Computed values

Ag3Br3Cl2 (space group Cm, No. 8); r2SCAN; theoretical density 4.952 g/cc; mean distance to the closest neighbouring atom 2.531 Å; cell parameter a 11.58 Å; unit-cell edge length b 6.264 Å; cell length c 8.224 Å; β (conventional cell) 134.5 degrees
Sn3Si5C6Ge2 (space group R3m), N substituting for C (site 3 of 6), 16.7% N; r²SCAN+rVV10; density of electronic states g(E) within roughly 0.4 eV on either side of the Fermi level 0.202 states/eV per atom
CuInBrI3 (space group P1, No. 1), selenium substituting for iodine (site 3 of 3), 1 in 15; HSE06; theoretical largest energy gap near the Fermi level 1.485 eV; theoretical ε(lowest unoccupied) − ε(highest occupied) 1.244 eV; total spin moment m_s of the cell 1 Bohr magnetons; largest local magnetic moment (spin contribution) 0.387 Bohr magnetons
AgZnPSO3 (space group P1); r2SCAN; atomic volume 16 Å³ per atom
InP (space group P42/mnm), (001) surface, 18.7 Å film; HISS; theoretical E_g 1.8 eV [expt.: bulk InP (phase not stated): band gap = 1.34 eV (direct, optical)]
HfTa3C3 (space group R3m), Ti substituting for Ta (site 3 of 3), 1 in 12; r²SCAN+SOC (remark: doubtful: it includes the strain energy of another functional's geometry); ΔE_sub -0.1 eV
Cu2SnS3 (space group Fdd2, No. 43), (010)-oriented surface, 5.7 Å film; HSE06 (remark: doubtful: it includes the strain energy of another functional's geometry); specific surface energy 0.4 J m-2
Ga7As5Sb2 (space group Cm, No. 8), silicon substituting for antimony (site 1 of 2), 1 in 6; r2SCAN; theoretical ε(lowest unoccupied) − ε(highest occupied) 0.000 eV
Ir2CoGe4, (110) film, about 10 Å thick (on the ordered crystal's own axes), with Al for the outermost Ge; HSEsol; density of electronic states g(E) within roughly 0.2 eV on either side of the Fermi level 0.381 states/eV per atom
Ta10Ga6C (space group P-31m, No. 162), silicon substituting for gallium, 1 in 12; HSE06; density of electronic states g(E) within roughly 0.4 eV on either side of the Fermi level 0.339 states/eV per atom
rock-salt SnSe (space group Fm-3m, No. 225); HISS; theoretical ε(lowest unoccupied) − ε(highest occupied) 0.079 eV
Ti2Si2MoC5 (space group R3m), Sb substituting for Si (site 2 of 2), 1 in 8; PBEsol; ΔE_sub 2.4 eV
Zr2Ni2In (space group Cmmm, No. 65), (110)-oriented surface, 7.5 Å film; r2SCAN; work function φ 3.6 eV
Sc2CrPt9 (space group P4/mmm, No. 123); r2SCAN; cell parameter a 3.949 Å; cell length c 11.89 Å
AgCu3 (space group Imma, No. 74), (001)-oriented surface, 14.7 Å film; PBEsol; specific surface energy 1.2 J m-2
Al4N3P (space group P3m1, No. 156), tellurium substituting for phosphorus, 1 in 4; LDA (remark: doubtful: it includes the strain energy of another functional's geometry); ΔE_sub 2.0 eV
La2Si2O7 (space group C2/m, No. 12), nitrogen substituting for oxygen (site 1 of 3), 1 in 21; r2SCAN; cell parameter a 7.223 Å; unit-cell edge length b 9.583 Å; cell length c 4.586 Å; average distance from the dopant atom to the nearest neighboring atom 1.713 Å; atomic volume change ΔΩ/Ω_0 -4.553 %
CdIn2SeTe3 (space group P1); PBEsol; theoretical largest energy gap near the Fermi level 0.755 eV; theoretical ε(lowest unoccupied) − ε(highest occupied) 0.755 eV
Hf4S (space group P2/c); rMS-RPBEl (remark: doubtful: it includes the strain energy of another functional's geometry); formation energy -0.5 eV per atom
ordered Cs0.5Na2.5Bi (space group P3m1, No. 156); PBEsol; single-crystal elastic constant C44 4.62 GPa; ν (Hill average) 0.263; longitudinal sound speed in the polycrystalline material 2.409 km/s; transverse elastic wave velocity in the polycrystal 1.366 km/s; Debye temperature derived from elastic moduli 136.6 K
HfPo (space group Fm-3m, No. 225), (001)-oriented surface, 11.9 Å film; HSE06; density of electronic states g(E) within roughly 0.2 eV on either side of the Fermi level 0.885 states/eV per atom
BaNiO3 (space group P63mc), Se substituting for Ni, 1 in 6; HSE06; theoretical largest energy gap near the Fermi level 2.284 eV; theoretical ε(lowest unoccupied) − ε(highest occupied) 2.284 eV; total spin moment m_s of the cell 2 Bohr magnetons; largest local magnetic moment (spin contribution) 1.664 Bohr magnetons
YPdGe2 (space group Cmcm, No. 63), (001)-oriented surface, 4.3 Å film; r2SCAN; density of electronic states g(E) within roughly 0.2 eV on either side of the Fermi level 0.740 states/eV per atom
MgCe2Cu2 (space group P4/mbm); SevenNet-l3i5 (machine-learned potential); atomic volume 22 Å³ per atom